Simulation summary

Sr3Ge2P4 in P21/c, at 600 K by r2SCAN+rVV10 => intragranular κ_lat along the a axis (grain size 100 nm) 1.6 W/(m K), b-axis lattice thermal conductivity of a single 100 nm grain 1.5 W/(m K), phonon thermal conductivity in the c direction inside one 100 nm grain 1.9 W/(m K)
F6 Pd1 Pt1 in R3̄, rhombohedral, absolute temperature 600 K by DFT-r2SCAN => intragranular κ_lat along the a axis (grain size 100 nm) 3.1 W/(m K), b-axis lattice thermal conductivity of a single 100 nm grain 3.1 W/(m K), phonon thermal conductivity in the c direction inside one 100 nm grain 4.3 W/(m K)
Na1 P1 Rb2 in P6₃/mmc, hexagonal, absolute temperature 300 K by r2SCAN+rVV10 => intragranular κ_lat along the a axis (grain size 100 nm) 0.88 W/(m K), b-axis lattice thermal conductivity of a single 100 nm grain 0.88 W/(m K), phonon thermal conductivity in the c direction inside one 100 nm grain 0.86 W/(m K)
belovite-type NaSr₃Gd(PO₄)₃F, absolute temperature 600 K by DFT-r2SCAN => intragranular κ_lat along the a axis (grain size 100 nm) 0.93 W/(m K), b-axis lattice thermal conductivity of a single 100 nm grain 0.93 W/(m K), phonon thermal conductivity in the c direction inside one 100 nm grain 0.95 W/(m K)